At the v2-sregTM level, Sr2PdAg (P4/mmm) shows an electronic DOS in a window of about ±0.4 eV centered on the Fermi energy of 0.498 states/eV per atom.
At the r²SCAN+SOC level, Pb at the Ge position in TiRh4Zn2Ge (P4/mmm) (1/4 substitution) (remark: doubtful: it includes the strain energy of another functional's geometry) shows a ΔE_sub of 1.8 eV.
At the DFT-r2SCAN level, Li at the Mg position in SrMg4Y3 (P4/mmm) (1/16 substitution) shows a ΔE_sub of 0.4 eV.
At the r²SCAN+D3(BJ) level, the (010) surface of ordered GaP0.2As0.6Sb0.2 (Imm2) (4.0 Å thick film) (remark: doubtful: it includes the strain energy of another functional's geometry) shows a surface energy of 0.7 J/m2.
At the r²SCAN+SOC level, Li at the Pd position (next to 10 Pd and 2 Sn) in Pd5Sn (R32) (1/20 substitution) shows an electronic DOS in a window of about ±0.4 eV centered on the Fermi energy of 0.618 states/eV per atom.
According to DFT-HSE06, TaW5Mo4 (P4/mmm) (remark: doubtful: it includes the strain energy of another functional's geometry) has a formation energy from the elements of 0.0 eV per atom.
At the DD-RSH-CAM level, a neutral Ti-on-Ag antisite (site 2 of 2) in K2Ag2TiSe4 (C222) (36-atom host supercell) (remark: doubtful) shows a calculated largest energy gap near the Fermi level of 3.020 eV, a calculated occupied-unoccupied gap of 3.020 eV, a net spin magnetic moment per cell of 1 Bohr magnetons and a maximum spin magnetic moment on a single atom of 0.810 Bohr magnetons.
At the DFT-r2SCAN level, Ba2VSeS3 (P21) shows a formation energy from the elements of -1.9 eV per atom.